When Be3Mn4Si3O12Se [P-43n] is calculated with r²SCAN+U and HSE06, the frequency of the highest polar LO mode is 1021 cm-1.
We ran r²SCAN on KYHP3O10 [P-1] and found that its frequency of the highest polar LO mode is 2836 cm-1.
We ran r²SCAN on SrRh2(P2O7)2 [P-1] and found that its frequency of the highest polar LO mode is 1232 cm-1.
When α-Hg3S2Cl2 is calculated with r²SCAN and r²SCAN+rVV10, the frequency of the highest polar LO mode is 321 cm-1.